Calculated properties

Ca2Pd2In3 in C2/m was studied in r²SCAN, where its elastic modulus c44 equals 50.1 GPa, its elastic modulus c55 equals 30.2 GPa, its elastic modulus c66 equals 24.5 GPa, its elastic modulus c15 equals 1.8 GPa, its elastic modulus c25 equals 0.3 GPa and its elastic modulus c35 equals 20.2 GPa.
NaGdTi2O6 in Pmn2_1 was studied in r²SCAN, where its conduction-band effective mass along a equals 0.70 m₀, its conduction-band effective mass along c equals 1.8 m₀ and its electron effective mass along [010] equals 1.8 m₀.
BaPbCr2O8 in C2/m was studied in r²SCAN, where its mean Bader atomic volume of barium equals 25.5 Å^3, its mean Bader atomic volume of lead equals 21.6 Å^3, its mean Bader atomic volume of chromium equals 7.3 Å^3 and its mean Bader atomic volume of oxygen equals 17.4 Å^3.
Within r²SCAN, Y3RhPt2In3 in P-62m is found to have a number of electrons in occupied 5s states per In atom of 1.1, an occupied In 5s band center relative to the Fermi level of -5.99 eV, a number of electrons in occupied 5p states per In atom of 2.2 and an occupied In 5p band center relative to the Fermi level of -2.67 eV.
Zr2Ta4Sn3C3 in C2/c was studied in r²SCAN, where its bare plasma frequency ωpl equals 3.94 eV, its Fermi-surface rms average of vF equals 4.33 ×10⁵ m/s, its ρ0 × λ equals 15.6 ×10⁻¹⁶ Ω m², its lowest plasma frequency ωp equals 2.01 eV, its plasma frequency along the direction where it is highest equals 4.64 eV and its ρλ product along the best axis equals 11.7 ×10⁻¹⁶ Ω m².
V5FeRu4 in P4/mmm was studied in r²SCAN, where its average Bader charge of V equals 1.04 e, its average Bader charge of Fe equals -0.64 e and its average Bader charge of Ru equals -1.14 e.
Ca2PdGa3 in P6_3/mmc was studied in r²SCAN, where its perceptual lightness L* equals 80, its CIELAB red-green coordinate a* equals 3, its CIELAB yellow-blue coordinate b* equals 3 and its C* value in CIELAB color space equals 4.
Sr4GeBi in C2/c was studied in r²SCAN, where its number of electrons in occupied 4s states per Ge atom equals 1.8, its occupied Ge 4s band center relative to the Fermi level equals -7.86 eV, its number of electrons in occupied 4p states per Ge atom equals 4.1, its occupied Ge 4p band center relative to the Fermi level equals -1.57 eV, its number of electrons in occupied 6s states per Bi atom equals 1.9 and its occupied Bi 6s band center relative to the Fermi level equals -10.89 eV.
Within r²SCAN, CaMg5Zn2 in Immm is found to have an imaginary dielectric function ε2 (interband only) at 3 eV of 7.0 and an imaginary dielectric function ε2 (interband only) at 5 eV of 1.5.
C7H3F3O2 in P21/c was studied in r2SCAN+rVV10 shifted to the HSE06 gap, where its refractive index n at 42° from [100] (λ = 589 nm) equals 1.61, its refractive index for 589 nm light polarised parallel to the b-axis equals 1.74 and its refractive index at 589 nm at 35° to the c axis equals 2.01.
Within r2SCAN+rVV10, C14H32B2MnO18 in P-1 is found to have a mean Bader atomic volume of manganese of 10.1 Å^3, a mean Bader atomic volume of hydrogen of 2.9 Å^3, a mean Bader atomic volume of boron of 1.9 Å^3, a mean Bader atomic volume of carbon of 10.3 Å^3 and a mean Bader atomic volume of oxygen of 17.6 Å^3.
Ca6Au5In in Cmmm was studied in r²SCAN, where its optical absorption per unit volume of a small spherical particle in water between 400 and 700 nm equals 41 μm²/μm³ and its optical absorption per unit volume of a small spherical particle in water between 700 and 1350 nm equals 3.6 μm²/μm³.